Calculated properties

1. amorphous SiO$_2$ surface with an OH density of 4.1 nm⁻², reaction O-[C3H9Si]* + HfCpCl3 → O-Hf(C5H5)Cl2* + [C3H9Si]Cl (HfCpCl3 = trichloro(cyclopentadienyl)hafnium) at a full inhibitor layer of (dimethylamino)trimethylsilane (bound by SiMe3(NMe2) + H* → SiC3H9* + C2H7N; 2.8 per nm²), less one molecule per cell,, A = 1.45 nm², P = 10 Pa: transition-state theory on optB88-vdW//r²SCAN+rVV10 (remark: not checked against measurements; one patch of a glass that a learned potential made; the slab has a lower form; with estimated vibrations) log10[k(250 °C)/s⁻¹] for the adsorbed precursor state reacting -6.6